Formula & Symmetry & Method & Result \\
\hline
VCl4 & P-1 & r2SCAN+U+rVV10 & hull distance 13 meV per atom; volumetric mass density 2.29 g cm⁻³ \\
monoclinic Ba$_2$Ga$_3$Bi$_2$ & C2/m & r2SCAN+rVV10 & Ba 5p PDOS per atom integrated over occupied states 6.0; centroid of the occupied Ba 5p PDOS (E$_F$ = 0) -14.21 eV; Ga 4s PDOS per atom integrated over occupied states 1.3; centroid of the occupied Ga 4s PDOS (E$_F$ = 0) -6.49 eV; Ga 4p PDOS per atom integrated over occupied states 2.3; Bi 6s PDOS per atom integrated over occupied states 1.7 \\
tetragonal Sc$_5$Pt$_2$Sb & I4/mcm & r²SCAN & mean atoms-in-molecules (AIM) charge on Sc 1.44 e; mean atoms-in-molecules (AIM) charge on Pt -2.42 e; mean atoms-in-molecules (AIM) charge on Sb -2.17 e \\
monoclinic LiNbAs$_2$O$_6$ & C2 & r²SCAN & cell volume per atom 13.8 Å³ per atom \\
BaAuTeF & P4/nmm & r2SCAN+rVV10 & electron DOS effective mass 0.53 m0; N$_c$ at room temperature 9.6e+18 cm^-3; energy of the next conduction band above the lowest one 0.37 eV; hole effective mass 0.60 m0; hole density-of-states effective mass 2.2 m0; effective density of states in the valence band at room temperature 8e+19 cm^-3 \\
tetragonal ordered Hf$_{0.75}$Ti$_{0.25}$Rh & P4/mmm & r²SCAN & zz component of the Ti electric-field-gradient tensor in its principal axis system 0.36 ×10²¹ V/m²; electric field gradient asymmetry η at the titanium nucleus 0.00; Ti quadrupolar coupling magnitude 2.18 MHz; highest NQR transition frequency for Ti 0.467 MHz \\
monoclinic RbKCrS$_3$ & C2/c & r2SCAN+rVV10 & Rb 4p PDOS per atom integrated over occupied states 6.0; Rb 4p-band center vs. VBM (occupied states) -10.81 eV; K 3p PDOS per atom integrated over occupied states 6.0; K 3p-band center vs. VBM (occupied states) -13.52 eV; Cr 3d PDOS per atom integrated over occupied states 4.7; Cr 3d-band center vs. VBM (occupied states) -2.43 eV \\
orthorhombic palladium tetrafluoride (PdF$_4$) & Fdd2 & r²SCAN & elastic tensor component C$_{44}$ 23.6 GPa; elastic tensor component C$_{55}$ 19.0 GPa; elastic tensor component C$_{66}$ 41.7 GPa \\